r²SCAN+rVV10 gives the band of the O-H stretch of hydrogen-bonded OH bonded to Si (the lower in wavenumber of 2 such; one mode per cell) at the reacting site after the step O-Ru(EtCp)* + N2H4 → O-Ru(NHNH2)* + EtCpH (earlier: Ru(EtCp)(dmpd) binds at O-H and loses dmpd as Hdmpd; dmpd = 2,4-dimethylpentadienyl) on low-cristobalite SiO2(101) (single-silanol coverage: 4.9 nm⁻²) (1.6 nm² cell) (remark: the product may have lower forms) a mean length of the bonds involved in the stretch of 1.020 Å, a Cartesian interatomic force constant along the bond of 25.9 eV/Å² and a H-bond contact distance between H and N of 1.56 Å.